## CH3CHCH3 adsorbed on Ni/Si-terminated NiSi(010) (axes b < a < c)
r²SCAN+rVV10//rev-vdW-DF2 results
remark: the same calculation in rev-vdW-DF2 missed its lab check
ΔEf [CH4(g)/H2(g) reference]: 0.98 eV